First-principles data

compound & symmetry & system & theory & remark & result \\
\hline
α-tungstia & P4/ncc & +1.2% equibiaxial strain in (001) & MACE-MPA-0 (machine-learned potential) & doubtful & strain energy 3.226 meV per atom; avg. in-plane stress (+ = tension) 3.951 GPa \\
hexagonal InBSi & P6$_{3}$/mmc & - & PET-OMAD-S (machine-learned potential) & without LO-TO splitting & top zone-centre optical mode 783 cm⁻¹ \\
monoclinic Ta$_{2}$Nb$_{2}$AsP$_{3}$ & C2 & - & PBE & doubtful: it includes the strain energy of another functional's geometry & E$_{form}$ -0.89 eV per atom \\
RePtS4 & P2/m & - & PBE+D3(BJ) & - & wavenumber of the lowest-lying optical phonon at the Brillouin zone centre (negative if imaginary) 100.0 cm⁻¹ \\
19H-carborundum & - & +0.75% equibiaxial strain in (11$\bar{2}$0) & CHGNet 0.3.0+D3(BJ) (machine-learned potential) & - & strain energy 0.973 meV per atom; avg. in-plane stress (+ = tension) 2.368 GPa \\
hexagonal TiSiC$_{2}$ & P6$_{3}$mc & -2% equibiaxial strain in (0001) & PBE & - & hole eff. mass (directional harmonic avg.) 0.413 m₀; strain energy 10.67 meV per atom; avg. in-plane stress (+ = tension) -7.287 GPa \\
trigonal GeBiSb$_{3}$Te$_{7}$ & P3m1 & +1.5% equibiaxial strain in (0001) & PBE & doubtful: the gap is so narrow that the bands may be crossed or inverted & calculated band gap 0.12 eV \\
trigonal Al$_{2}$NP & P3m1 & under 10 GPa pressure & PBE+D3 & - & calculated band gap 0.00 eV \\